GFN1-xTB (tight binding) gives ordered Si$_{0.5}$Ge$_{0.5}$ [Cm] ([100] axis strained uniaxially by +3%) a strain energy per atom of 7.645 meV atom⁻¹ and a longitudinal stress in uniaxial tension (+) or compression (−) of 3.283 GPa. PET-OMat-S (machine-learned potential) predicts that ZrTi7N8 [C2/m] (+1% biaxial strain in the (001) plane) has a strain energy per atom of 2.805 meV atom⁻¹ and an average in-plane normal stress (+ tensile, − compressive) of 4.509 GPa. r²SCAN predicts that CaCu5-type YCu5 [P6/mmm] (-0.5% biaxial strain in the (0001) plane) has a strain energy per atom of 0.671 meV atom⁻¹ and an average in-plane normal stress (+ tensile, − compressive) of -1.002 GPa. MACE-MPA-0 (machine-learned potential) gives In$_2$GaAl$_3$N$_6$ [Cm] ([010] axis strained uniaxially by -0.8%) a strain energy per atom of 0.599 meV atom⁻¹ and a longitudinal stress in uniaxial tension (+) or compression (−) of -1.942 GPa. PBEsol0 predicts that SnF$_2$ (stannous fluoride) [P4$_1$2$_1$2] (-1% biaxial strain parallel to (110)) (remark: doubtful: it includes the strain energy of another functional's geometry) has a strain energy per atom of -2.356 meV atom⁻¹. GGA-PBEsol predicts that FeGe2 [Fmmm] (+3% shear strain between [100] and [001]) (remark: doubtful) has a strain energy per atom of 2.846 meV atom⁻¹. PET-MAD-S 1.6 (machine-learned potential) gives hcp titanium (-1.6% biaxial strain parallel to (10-10)) a strain energy per atom of 2.776 meV atom⁻¹ and an average in-plane normal stress (+ tensile, − compressive) of -1.474 GPa. SevenNet-l3i5 (machine-learned potential) predicts that ordered Hf$_{0.25}$Zr$_{0.75}$O$_2$ [Pmm2] (+1.5% biaxial strain parallel to (010)) has a strain energy per atom of 3.447 meV atom⁻¹ and an average in-plane normal stress (+ tensile, − compressive) of 3.028 GPa. PET-OMAD-S+D3(BJ) (machine-learned potential) predicts that In2Al2S5O [C2] (+2% uniaxial strain along [100], other dimensions held) has a strain energy per atom of 3.186 meV atom⁻¹ and a longitudinal stress in uniaxial tension (+) or compression (−) of 2.876 GPa. PET-MAD-S 1.6 (machine-learned potential) gives a sheet of NiO2 (+3% biaxial strain in its plane) a strain energy per atom of 23.45 meV atom⁻¹ and an average in-plane stress (tensile positive) of 5.300 N/m. MACE-MPA-0 (machine-learned potential) predicts that Mg3Y2As4 [P-43m] (+0.75% biaxial strain in the (001) plane) has a strain energy per atom of 0.816 meV atom⁻¹ and an average in-plane normal stress (+ tensile, − compressive) of 0.589 GPa. GFN1-xTB (tight binding) gives Bi2Te3 [R-3m] (+2% biaxial strain in the (0001) plane, other dimensions held) a strain energy per atom of 8.903 meV atom⁻¹ and an average in-plane normal stress (+ tensile, − compressive) of 2.177 GPa.